{"formula": "Mo (bcc) sigma-5 (310)[001] symmetric tilt boundary containing Br", "case": "solute coverage of one atom per 0.78 nm²", "xc": "RPBE", "remark": "the same calculation in r2SCAN missed its lab check", "solute segregation energy to the lowest-energy site from a substitutional site in bulk Mo (negative if bound) [eV]": -1.33}
{"formula": "Ni2Al3", "sg": "P-3m1", "case": "Co migration by the vacancy mechanism, on Al's site, paired with a vacancy of Al", "xc": "RPBE on r2SCAN geometries", "remark": "not checked against measurements; the host rearranges differently round the pair and the lone vacancy; in the lowest pair an atom of Ni has filled the Al vacancy and left its own site empty", "binding energy of the solute–vacancy pair (positive values mean binding) [eV]": 0.26}
{"formula": "amorphous In-Ga-Zn oxide (In:Ga:Zn = 2:3:1)", "case": "O atom (bonded to 2 In and 1 Ga; 3.16 Å from the defect) at an O vacancy (charge 0; the missing O was bonded to 1 In, 2 Ga and 1 Zn; nearest metals In at 1.6 Å, Ga at 1.7 Å, Ga at 2.3 Å, Zn at 2.8 Å and Ga at 3.4 Å)", "xc": "r2SCAN meta-GGA", "remark": "such values missed their lab check; a learned potential made the glass", "¹⁷O quadrupolar coupling constant C_Q [MHz]": 4.68, "electric field gradient asymmetry parameter": 0.31}
{"formula": "rutile SnO2", "sg": "P42/mnm", "case": "silver substitutional on tin, total magnetic moment 0 μB for q = +1 and 1 μB for q = 0", "xc": "r2SCAN meta-GGA", "remark": "such values missed their lab check", "emission linewidth at 0 K for electron capture by the +1 charge state [eV]": 0.45}
{"formula": "the aqueous cleavage of the Si-O bond of Si(CH2CH2CF3)(CH3)2-OSiH3 (a cluster model of a silylated oxide or low-k film) by water (helped by H3PO4)", "case": "3 further explicit waters, etchant at 1 mol/L, direct path with no adduct", "xc": "ωB97M-V/SMD//B3LYP-D4", "remark": "this method missed its lab check", "ΔE_el(separated reactants → reactant complex) [kJ mol⁻¹]": -42.2, "electronic energy of the transition state relative to the separated reactants (Si-O forms, Si-O breaks and 2 H transfers) [kJ/mol]": 29.9, "ΔE_elec of the product complex vs. separated reactants [kJ mol⁻¹]": -30.8}
{"formula": "reaction Rh(acac)(cod)* → Rh(CH3C(O)CHC(CH2)O)(cod)* + H* on Rh(111) precovered with 10.2 Si per nm²", "case": "1.57 nm² cell, acac: acetylacetonate, cod: 1,5-cyclooctadiene", "xc": "RPBE//rev-vdW-DF2", "transition-state energy referenced to the vapour-phase reactant [eV]": -0.01}
{"formula": "Ru(0001), with a quarter layer of O in hcp hollows (2×2)", "case": "band of the bend of CH bonded to two C and Pt (mixed with the C-C stretch of CH bonded to two C and Pt; the 3rd highest in wavenumber of 5 such; 3 modes per cell) at the reacting site after the step Pt(MeCp)Me3 → C9H15Pt* + H* (Pt(MeCp)Me3 dissociates at a C-H bond of the ring's methyl), cell area 1.0 nm²", "xc": "r2SCAN+rVV10", "remark": "the product may have lower forms", "contribution of the assigned motion to the band [%]": 53}
{"formula": "amorphous SiO2 with 1.4 × 10¹⁴ free OH groups/cm²", "case": "etch step (*O)3Si(OH) + HF(g) + NH3(g) → (*O)2SiF(OH) + *OH + NH3(g) (HF breaking the Si-O back bond, with NH3 as the proton's relay), surface Si with pre-reaction bonds to O of 1.62, 1.64, 1.64 and 1.66 Å, of which the 1.66 Å one breaks, lateral cell area 1.45 nm²", "xc": "r2SCAN+rVV10", "remark": "one patch of a glass that a learned potential made; one site of one small amorphous model; the surface is metastable, as it has a lower form", "dipole moment change Δμ_z per cell (z pointing out of the surface, after minus before the step, any volatile product removed) [e Å]": 0.28}
{"formula": "polar orthorhombic (Pca21) ZrO2 with Al on 6.25% of the cation sites and Ta on 6.25% of the cation sites", "case": "(001) film at -2% biaxial strain, one quasi-random Zr28Al2Ta2O64 cell, uniform polarization reversal through the tetragonal structure", "xc": "DFT (PBEsol)", "remark": "the same calculation in r2SCAN+rVV10 missed its lab check; real films switch at far lower fields", "intrinsic coercive field from max. dE/dP along the path, forward switching [MV/cm]": 9.0, "intrinsic coercive field from the maximum slope of the switching path, backward [MV/cm]": 10.4}
{"formula": "amorphous In-Zn oxide (In:Zn = 1:3)", "case": "Zn atom (bonded to 4 O; 3.68 Å from the defect) at an O vacancy (charge +2; the missing O was bonded to 2 In and 2 Zn; nearest metals In at 2.4 Å, In at 2.5 Å, Zn at 2.5 Å, Zn at 2.9 Å and Zn at 2.9 Å)", "xc": "r2SCAN meta-GGA", "remark": "such values missed their lab check; a learned potential made the glass; the sign means little, as η is near 1", "⁶⁷Zn quadrupole coupling constant (C_Q) [MHz]": 10.6, "electric field gradient asymmetry parameter": 0.97}
{"formula": "a free-standing (001) film of 6 cation layers cut from polar orthorhombic (Pca21) ZrO2", "case": "polar axis c, with 1 × (OH⁻ added on the positive face and H⁺ added on the negative face) per 27 Å² cell", "xc": "LDA on r2SCAN+rVV10 geometries", "remark": "not checked against measurements; rough, as the bare film leaves this phase", "H2O adsorption energy per pair of charges placed on the faces, relative to the clean slab (negative if exothermic) [eV]": -1.479}
{"formula": "gaseous Cu(Me-amd)2", "case": "name: bis(N,N'-dimethylacetamidinato)copper", "xc": "B2GP-PLYP-D3(BJ)//ωB97X-D3(BJ)", "remark": "not checked against measurements; a ground state's spin is unsure", "AIE [eV]": 6.94}
{"formula": "TiN(111) with a full NH adlayer extending the nitrogen sublattice", "case": "surface N atom (bonded to 2 H and 3 Ti; donating an H bond to Br; 0.2 Å above the adsorbate-free surface's top heavy atom) beside reacted HBr (split into Br (with no bond to the surface) and H (on N)), surface concentration Γ = 1.08 nm⁻²", "xc": "r2SCAN+rVV10", "remark": "an idealized termination; other products may be lower", "shortest N–H bond [Å]": 1.02, "length of the longest nitrogen–hydrogen bond [Å]": 1.05, "shortest N–Ti bond [Å]": 2.14, "length of the longest nitrogen–titanium bond [Å]": 2.30, "d(H···Br) of the donated H-bond [Å]": 2.25}
{"formula": "oxygen vacancy near the a-ZrO2/a-Al2O3 interface", "case": "mixed Al/Zr coordination (2 Al, 1 Zr), 0.1 Å inside a-Al2O3 from interface 1", "xc": "HSE06 hybrid DFT", "remark": "one site in one model", "total spin magnetic moment (q = -2) [μ_B]": 0.00, "closest Al–Al distance across the vacancy at charge -2 [Å]": 2.56}
{"formula": "clean NiAl(110) surface", "case": "ordered monolayer of the thiol C6H6S (R-SH → RS* + ½ H2, R = phenyl), Γ = 4.33 molecules nm⁻², 2/cell", "xc": "r2SCAN+rVV10 on rev-vdW-DF2 geometries", "remark": "this kind of calculation missed its lab check; such changes were mostly too negative", "WF shift vs. uncoated substrate [eV]": -1.71}
{"formula": "amorphous In-Zn mixed oxide with a molar In-to-Zn ratio of 1:5", "case": "O atom (bonded to 4 Zn at 1.98 to 2.15 Å), undefected host, quenched structure no. 3", "xc": "LAK on r2SCAN geometries", "remark": "such values missed their lab check; a learned potential made the glass", "¹⁷O quadrupolar coupling constant C_Q [MHz]": -2.17}
{"formula": "free-standing (101) slab of tetragonal (P42/nmc) HfO2 with 6 cation layers", "case": "indexed on a 3.6 × 3.6 × 5.2 Å cell, with 2 H2O taken up on each face, doped with 2 Y for Hf and 1 O vacancy per 45 Å² cell, dopants in the second cation layer at the face with the lower vacuum level before doping", "xc": "r2SCAN on r2SCAN+rVV10 geometries", "remark": "not checked against measurements; sensitive to the arrangement of H", "vacuum-level step of the doped film minus that of the undoped film (each as the originally higher-level face minus the other) [eV]": 1.30}
{"formula": "Ni/Nb(100) (single adatom)", "xc": "transition-state theory on PBEsol with r2SCAN+rVV10's prefactor", "remark": "the same calculation in r2SCAN+rVV10 missed its lab check on barriers", "single-path hopping rate in the most favorable direction at 25 °C [s⁻¹]": 3e-05, "single-path hopping rate in the most favorable direction at 100 °C [s⁻¹]": 0.074, "single-path hopping rate in the most favorable direction at 250 °C [s⁻¹]": 540, "single-path hopping rate in the most favorable direction at 400 °C [s⁻¹]": 75000}
{"formula": "product complex of the gas-phase protolysis Ru(acac)2(CO)2 + HI → Ru(acac)I(CO)2 + Hacac", "case": "singlet; Hacac: acetylacetone (enol), acac: acetylacetonate", "xc": "PW6B95-D3(BJ)//ωB97X-D3(BJ)", "remark": "not checked against measurements", "298 K enthalpy referenced to the isolated reactants [kJ mol⁻¹]": -77.4}
{"formula": "3C-SiC", "case": "tin substitutional on carbon, defect charge +2, spin moment 2 μ_B, concentration 1·10²⁰ cm⁻³, neglecting scattering by free electrons and holes", "xc": "PBEsol (partly with r2SCAN force constants) + T-matrix and Boltzmann transport", "remark": "the same calculation in r2SCAN missed its lab check on dopants that give free carriers; leaves out scattering by the defect's spin or reorientation; rough, as its electronic state depends on the k-points", "mean inverse phonon lifetime at 2 THz from the defect mass difference alone [ns⁻¹]": 1.5, "mean inverse phonon lifetime at 3 THz from the defect mass difference alone [ns⁻¹]": 13, "mean inverse phonon lifetime at 4 THz from the defect mass difference alone [ns⁻¹]": 120, "mean inverse phonon lifetime at 6 THz from the defect mass difference alone [ns⁻¹]": 220, "mean inverse phonon lifetime at 8 THz from the defect mass difference alone [ns⁻¹]": 75, "mean inverse phonon lifetime at 12 THz from the defect mass difference alone [ns⁻¹]": 86}
{"formula": "TaN", "sg": "P-62m", "case": "titanium diffusion via vacancies, occupying the Ta lattice site, associated with a missing Ta atom", "xc": "r2SCAN meta-GGA", "remark": "this method missed its lab check; may not be converged with the cell's size", "activation energy of diffusion at a fixed vacancy concentration [eV]": 4.06}
{"formula": "amorphous Ga-Zn mixed oxide with a molar Ga-to-Zn ratio of 1:1", "case": "Ga atom (bonded to 4 O; 2.84 Å from the defect) at interstitial H (charge -1; as H on metal; nearest metals Zn at 1.6 Å, Zn at 1.8 Å, Ga at 2.8 Å, Zn at 2.9 Å and Zn at 2.9 Å)", "xc": "LAK on r2SCAN geometries", "remark": "such values missed their lab check; a learned potential made the glass; usually not the lowest form at this charge", "⁷¹Ga C_Q [MHz]": 17.9}
{"formula": "TaSi2", "sg": "P6222", "case": "free-standing 0.47 nm diameter [0001] nanowire, 8-atom Ta3Si5 repeat unit", "xc": "RPBE on rescaled r2SCAN geometries", "remark": "not checked against measurements", "energy per atom relative to the bulk crystal at 0 K (excess atoms referenced to Ta metal) [eV atom⁻¹]": 1.549, "surface energy per nominal area at 0 K (excess atoms referenced to Ta metal) [J/m2]": 2.00}
{"formula": "N-decorated V_O near the interface between the (001) face of monoclinic HfO2 and amorphous SiO2", "case": "0.8 Å from interface 2 in m-HfO2", "xc": "r2SCAN meta-GGA", "remark": "one site in one model; a lower state of another sort isn't counted; includes a wider rearrangement of the stack; not checked against measurements", "energy required to remove the N atom to a free neutral atom at fixed defect charge +2 [eV]": 2.92}
{"formula": "a single N adatom on bare InP(110)", "xc": "r2SCAN+rVV10", "closest P separation at the diffusion saddle point (lowest-barrier hop) [Å]": 1.67, "h_TS of the easiest hop (zero at the clean surface's outermost atom) [Å]": 0.39, "Bader charge at the transition state for the most favourable hop [e]": -1.59, "Hirshfeld spin moment (absolute value) of the diffusing adatom at the top of the lowest hopping barrier [μ_B]": 0.24}
{"formula": "amorphous In-Ga mixed oxide with a molar In-to-Ga ratio of 1:5", "case": "O atom (bonded to 3 Ga; 3.85 Å from the defect) at interstitial H (charge -1; as a hydroxyl; nearest metals Ga at 2.4 Å, In at 2.6 Å, Ga at 2.6 Å, Ga at 2.9 Å and In at 3.2 Å)", "xc": "LAK on r2SCAN geometries", "remark": "such values missed their lab check; a learned potential made the glass; metals trap two of the electrons, and in HSE06 such forms are almost never as stable as charge +1; includes a lasting rearrangement of the glass", "¹⁷O quadrupolar coupling constant C_Q [MHz]": 6.38}
{"formula": "GaSb", "case": "beryllium-vacancy pair (Be_Ga–V_Sb), q = 0, point group Cs", "xc": "RPBE at r2SCAN's lattice", "average Be–Sb bond length (3 bonds of the defect Be, 64-site supercell, single k-point) [Å]": 2.401}
{"formula": "bare Ta(110) surface", "case": "ordered monolayer of the alkyne C12H5F17 (R-C≡CH → RCC* + ½ H2, R = 1H,1H,2H,2H-perfluorodecyl), Γ = 2.61 molecules nm⁻², 1/cell", "xc": "rev-vdW-DF2", "number of gauche defects in the tails [per cell]": 1, "mean molecule–substrate bond count [per molecule]": 6, "mean bonding distance between carbon in the molecule and tantalum in the surface [Å]": 2.23}
{"formula": "initially clean W(110) surface with H at a coverage of 28.3 × 10¹⁴ cm⁻²", "case": "recoil ejection of WH from the surface, kick along the outward normal to the group WH as a whole, which has 10 W-W and 4 W-H bonds to the surface and whose W lies 1.73 Å below the highest atom, 0.85 nm² cell at 0 K, one trajectory after a recoil of 11.28 eV, the departing fragment being the kicked atoms with any ligands that hung on them, less any that have broken away", "xc": "r2SCAN molecular dynamics", "magnetic moment within the departing fragment's atomic spheres at 16.19 fs [μ_B]": 0.00, "magnetic moment within the departing fragment's atomic spheres at 31.8 fs [μ_B]": 0.00, "magnetic moment within the departing fragment's atomic spheres at 50.73 fs [μ_B]": 1.50, "magnetic moment within the departing fragment's atomic spheres at 71.3 fs [μ_B]": 1.92, "magnetic moment within the departing fragment's atomic spheres at 96.99 fs [μ_B]": 1.99, "magnetic moment within the departing fragment's atomic spheres at 130.39 fs [μ_B]": 2.36}
{"formula": "the gas-phase protolysis NbBr5 + (CH3)3CNH2 → Nb((CH3)3CNH)Br4 + HBr", "xc": "transition-state theory with Eckart tunneling on ωB97M-V//ωB97X-D3(BJ)", "remark": "this method missed its lab check on rates", "log₁₀ of the rate coefficient in cm³ molecule⁻¹ s⁻¹ at 100 °C in the high-pressure limit": -20.5, "log₁₀ of the rate coefficient in cm³ molecule⁻¹ s⁻¹ at 200 °C in the high-pressure limit": -19.5, "log₁₀ of the rate coefficient in cm³ molecule⁻¹ s⁻¹ at 300 °C in the high-pressure limit": -18.8, "log₁₀ of the rate coefficient in cm³ molecule⁻¹ s⁻¹ at 400 °C in the high-pressure limit": -18.3}
{"formula": "IrAl", "sg": "Pm-3m", "case": "gold diffusion via vacancies, occupying the Ir lattice site, associated with a missing Ir atom", "xc": "r2SCAN meta-GGA", "q_Bader(Au) at the transition state [e]": -1.67, "magnetic moment of Au at the transition state [μ_B]": 0, "defect relaxation volume in the saddle-point configuration [Å3]": 7.5, "nearest gold-aluminum distance at the transition state [Å]": 2.58, "nearest gold-iridium distance at the transition state [Å]": 2.94}
{"formula": "an O vacancy with added F near the interface of SiO2 on Si0.75Ge0.25(001) strained to Si", "case": "5.6 Å into the amorphous SiO2 from interface 1", "xc": "r2SCAN meta-GGA", "remark": "one site in one model; one charge is only metastable; the same calculation in HSE06 missed its lab check", "defect transition level (0/-1) above E_V of Si0.75Ge0.25 [eV]": 0.72}